Compound; Symmetry; Method; Remark; Highest optical phonon frequency at Γ [1/cm]; lab value
diamond-cubic Ge; Fd-3m; LDA; without LO-TO splitting; 296; highest zone-centre phonon = 300.7 cm⁻¹ (diamond, single crystal, 298 K, Raman scattering)